crystal, case, method, remark, result
4H-silicon carbide, "Si-site Mg paired with the C self-interstitial, 4H polytype, charge -2, Cs symmetry, local vibrational mode: the 3rd highest of 3, in a phonon gap", r²SCAN, -, fraction of the mode's kinetic energy on a Si atom 1.85 Å from the defect's C atom 0.17; fraction of the mode's kinetic energy on one C atom 1.33 Å from the defect C atom 0.16; kinetic energy distribution (KED) fraction for the C atom in the defect 0.16; mode KE fraction on one nearby Si 0.11; fraction of the mode's kinetic energy on a Si atom 1.77 Å from the defect's C atom 0.10; fraction of the mode's kinetic energy on a Mg atom 2.17 Å from the defect's C atom 0.03
alpha-quartz silica, "O-site C, charge +2, C1 symmetry, local vibrational mode: the only one found about its light atoms, mainly a stretch of O-C", r²SCAN, further local modes may be missing, kinetic energy distribution (KED) fraction for the C atom in the defect 0.58; squared amplitude of the normalised mass-weighted eigenvector on one O atom at a distance of 1.27 Å from the defect C 0.39; angle between the c axis and the displacement of the defect C atom 35 degrees
monoclinic hafnium oxide, "Hf-site Si paired with interstitial H, charge -1, C1 symmetry, local vibrational mode: the 3rd highest of 6", r²SCAN, -, squared amplitude of the normalised mass-weighted eigenvector on one O atom at a distance of 1.64 Å from the defect Si 0.46; kinetic energy distribution (KED) fraction for the H atom in the defect 0.30; squared amplitude of the normalised mass-weighted eigenvector on one O atom at a distance of 1.63 Å from the defect Si 0.12; kinetic energy distribution (KED) fraction for the Si atom in the defect 0.09
silicon-I, "Au on a lattice site paired with N on a lattice site, charge -1, Cs symmetry, local vibrational mode: the highest of 2", r²SCAN, -, kinetic energy distribution (KED) fraction for the N atom in the defect 0.78; greater of the fractional contributions to the mode kinetic energy from the 2 Si neighbours 1.84 Å away from the N of the defect 0.10; kinetic energy fraction of the mode localized on the smaller contributor of the 2 Si neighbors at 1.84 Å from the defect N 0.08; angle between ⟨110⟩ and the displacement of the defect N atom 6 degrees